diamond cubic silicon [Fd-3m, No. 227], Ni_i-Se_Si associate, net magnetization 0 μB (q = +2), 1 μB (q = +1) / HISS (remark: such values missed their lab check) / emission width at 0 K (electron capture at charge +2) 0.07 eV / emission width at 0 K (hole capture at charge +1) 0.08 eV
wurtzite AlN [P63mc], C on N's site next to a vacancy of Al, net spin 1 μB at charge +3 and 0 μB at charge +2 / r2SCAN meta-GGA (remark: it has rearranged away from the named sites; the same atoms are lower as another defect; an unsure charge correction; such values missed their lab check) / emission width at 0 K (electron capture at charge +3) 0.59 eV
rutile germanium dioxide, W_Ge center, net magnetization 1 μB (q = +1), 2 μB (q = 0) / HISS (remark: such values missed their lab check) / emission width at 0 K (hole capture at charge 0) 0.66 eV
4H-silicon carbide, v_C-S_C associate, hh configuration (hexagonal C site + hexagonal C site), total magnetic moment 1 μB for q = +1 and 0 μB for q = 0 / HISS (remark: such values missed their lab check) / emission width at 0 K (electron capture at charge +1) 0.40 eV / emission width at 0 K (hole capture at charge 0) 0.39 eV
beta-silicon nitride, Si_N-B_Si associate, on N bonded to 3 Si at 1.74 Å on average, magnetization 1 μB per cell at charge -1 and 0 μB per cell at charge -2, not the lowest-energy form at charge -1 / DD-r2SCAN (remark: one charge is never the lowest (negative U); the same atoms are lower as another defect; such values missed their lab check) / emission width at 0 K (electron capture at charge -1) 0.51 eV / emission width at 0 K (hole capture at charge -2) 0.52 eV
monoclinic zirconia [P21/c, No. 14], Ag_Zr center, net magnetization 0 μB (q = -1), 1 μB (q = -2) / HISS (remark: such values missed their lab check) / emission width at 0 K (electron capture at charge -1) 0.57 eV
ZB gallium arsenide, v_As-N_As associate, net magnetization 0 μB (q = +3), 1 μB (q = +2) / HSE06 hybrid DFT (remark: one charge is never the lowest (negative U); such values missed their lab check) / emission width at 0 K (electron capture at charge +3) 0.12 eV
rutile TiO2 [P42/mnm], Ir on Ti's site, net spin 0 μB at charge -1 and 1 μB at charge -2 / HSE06 hybrid DFT (remark: depends on the cell's size; the host also self-traps holes; such values missed their lab check) / emission width at 0 K (hole capture at charge -2) 0.46 eV